DFT results

[DFT (PBEsol)] a 4-atom Zn cluster on bare TiN(100), lowest form found, unreacted with the surface (remark: the same calculation in r2SCAN+rVV10 missed its lab check): binding energy per atom against isolated adatoms (positive if bound) = 0.52 eV, energy to detach one atom as an isolated adatom = 1.03 eV, energy per atom relative to the bulk metal = 0.75 eV, binding energy per atom against free atoms (positive if bound) = 0.83 eV, energy to split into adsorbed clusters of 2 and 2 atoms = 1.31 eV